DFT results

Within RPBE//rev-vdW-DF2, C₂H₄* + O* → CH₂CH* + OH* on Mo(321) (remark: not checked against measurements) is found to have a ΔE_rxn (species adsorbed separately) of 0.16 eV.
Within r2SCAN+rVV10//rev-vdW-DF2, N₂H₄* dissociation to NH₂NH* + H* on F/Ir(111) with 13.6 F atoms/nm² (periodic surface cell of 1.03 square nanometres) (remark: not checked against measurements) is found to have a ΔE_rxn (species adsorbed separately) of 1.34 eV.